At the r2SCAN+rVV10 level, HgTl₃Bi (space group I4mm) shows a r2SCAN full-QHA average linear CTE at 300 K of 44.7 10⁻⁶/K and a fraction of the positive thermal expansion cancelled by negative-Grüneisen phonons at 300 K (r2SCAN) of 0.0 %.